We ran r2SCAN-D4//ωB97X-D3(BJ) on the gas-phase ion-pair formation e⁻ + Ta(O)Me3 → TaMe3⁺ + O⁻ + e⁻ (remark: not checked against measurements) and found that its E<sub>th</sub> (thermochemical, 0 K) is 13.31 eV.